DFT results

| compound | space group | case | theory | work function [eV] |
|---|---|---|---|---|
| rock-salt ScSb | Fm-3m | (001) surface, 17.6 Å film | PBE+rVV10L | 4.36 |